Simulation summary

1. H2(ads) on CH2CHCH2-precovered Ru(0001) with a CH2CHCH2 areal density of 2.9 × 10^14 cm⁻², cell cross-section 1.02 nm^2: RPBE//rev-vdW-DF2 (remark: the same calculation in rev-vdW-DF2 missed its lab check on clean surfaces) energy of adsorption (negative = exothermic) -0.11 eV
2. gaseous SH(NEtMe), name: (ethylmethylamido)hydridosulfur: binary-encounter-Bethe (BEB) theory on G0W0 levels//ωB97X-D3(BJ) (remark: not checked against measurements) k_iz (Maxwellian, T_e = 2 eV) 4.5e-16 m³/s, k_iz (Maxwellian, T_e = 3 eV) 3.4e-15 m³/s, k_iz (Maxwellian, T_e = 5 eV) 2.2e-14 m³/s, k_iz (Maxwellian, T_e = 10 eV) 1.1e-13 m³/s
3. Ti(CH3CH(CH3)O)4 + SiH4 → Ti(CH3CH(CH3)O)3(SiH3) + CH3CH(CH3)OH (silylation, gas phase): ωB97X-D3(BJ) Δ_rS(298 K, 1 bar) 48.7 J/(mol K), zero-point energy difference (products minus reactants) 7.1 kJ/mol
4. an O dangling bond (backed by two Al) near the interface of amorphous Al2O3 on monolayer MoS2, 1.7 Å into the amorphous Al2O3 from interface 1, total charge 0, reaction: O-H + H′2 → O-H′ + HH′: HSE06+D3(BJ) (remark: one path at one site in one model; an end point may not be fully relaxed; the path dips below its start; not checked against measurements) E_a,fwd 1.00 eV, energy of reaction (final minus initial state) -0.14 eV
5. AlN(10-10) with one OH adsorbed at each top-layer Al site and one H at each top-layer N site, N atom (in C8H25HfN4; bonded to 2 C and Hf; one of 3 alike) of reacted Hf(NMe2)4 (split into C6H18HfN3 (on O) and C2H7N (with H from the slab, with no bond to the surface)), adsorbed at a surface density of 1.08 × 10¹⁴ per cm²: r2SCAN ΔSCF on r2SCAN+rVV10 geometries (remark: its lab check passed, but had no case like this; the surface is metastable, as it has a lower form; other products may be lower) N 1s BE (vs. E_vac of the adsorbate-free surface, one-point calibration to experiment) 401.66 eV, N 1s core-level shift with respect to the substrate line -0.13 eV, initial-state component of the N 1s binding energy shift with respect to the substrate line -0.74 eV, final-state contribution to the N 1s core-level shift relative to the substrate peak 0.61 eV
6. a regular Si-O bond near the interface of SiO2 on relaxed Si0.25Ge0.75(001), 2.1 Å into the amorphous SiO2 from interface 1, total charge 0, reaction: among the atoms of Si-O + H2, a step that breaks Si-O and H-H and forms Si-H and O-H: RPBE (remark: one path at one site in one model; a more direct path may be much lower; not checked against measurements) E_a,fwd 3.04 eV, reverse activation energy 1.23 eV
7. aqueous reaction Si(NH2)(OH)2-N(SiH3)2 + H2F3⁻ (Si–N scission, SiN_x cluster model), plus 3 explicit H2O, etchant conc. 1 M, proceeding associatively: PBE0-D3(BJ)/SMD//B3LYP-D4 (remark: this method missed its lab check) Int3 adduct free energy vs. free reactants (25 °C) -19.6 kJ/mol, ΔG of the product complex vs. separated reactants (25 °C) -63.1 kJ/mol
8. carborundum (SiC) (space group P6_3mc, hexagonal), substitutional Ni on the Si site at the Si-core 90° Shockley partial in the basal plane, 4H polytype, Burgers vector 1/3⟨1-100⟩, line along ⟨11-20⟩, glide plane (0001), core structure: glide set, with the single-period reconstruction, one defect per 12.3 Å of line: HSE06 on r2SCAN geometries (remark: not checked against measurements) stable q (core site, E_F − E_V = E_g/2) -1 e, lowest-formation-energy charge state in the bulk crystal, E_F at midgap -1 e, core-site defect level (+2/+1) above bulk E_v 0.95 eV, core-site defect level (+1/0) above bulk E_v 1.02 eV, core-site defect level (0/-1) above bulk E_v 1.46 eV, +1/0 charge-state transition energy in the bulk crystal, away from the dislocation, referenced to the bulk valence band edge 0.40 eV
9. interstitial O in amorphous In-Ga-O with an In/Ga atomic ratio of 1/5: HSE06 (relaxed in HSE06) (remark: a learned potential made the glass; not checked against measurements, and a related check on crystals missed) SD of the (0/-2) CTL over sites 0.19 eV
10. amorphous HfO2 with 6.7 OH/nm², band of the bend of OH bonded to two Hf (the 3rd highest in wavenumber of 4 such; one mode per cell) at the reacting site before the step O-H* + HfCl4 → O-HfCl3* + HCl, supercell cross-section 1.2 nm²: rev-vdW-DF2 (remark: not checked against measurements; one small patch, and a learned potential made the glass) I_IR per cell (E ⊥ surface) 12 km/mol
11. Zr2Al2O7 in the amorphous state, reaction Zr-O + H2 → Zr-H + H-O of one molecule with one Zr-O bond, one scissile bond of 2 Å chosen for a low-energy product, 6 O around the attacked Zr, 3 Zr around the leaving O at 103° and 126° to the scissile bond: transition-state theory on r2SCAN+rVV10 (remark: not checked against measurements; a learned potential made the glass; other bonds change too; may be several orders of magnitude too high; the search is unsure in glasses with a metal; the attacked bond doesn't fully break; no tunnelling or back reaction) log10 per-bond rate (s⁻¹, equilibrated with 1 bar of gas, 25 °C) -14.8
12. non-crystalline In–Ga–Zn oxide with [In]:[Ga]:[Zn] = 1:1:4, Ga atom (neighbours O at 1.83, 1.85 and 1.87 Å; H at 1.61 Å; nearest metal Zn at 3.02 Å; 1.61 Å from the defect) at an O vacancy holding one H (charge +1; as H on metal; the missing O was bonded to 2 Ga and 2 Zn; nearest metals Ga at 1.8 Å, Ga at 1.9 Å, Zn at 2.5 Å, Zn at 2.7 Å and Zn at 3.3 Å): LAK on r2SCAN geometries (remark: such values missed their lab check; a learned potential made the glass; includes a lasting rearrangement of the glass) C_Q (e²qQ/h) of ⁷¹Ga 9.7 MHz, quadrupole asymmetry parameter η 0.64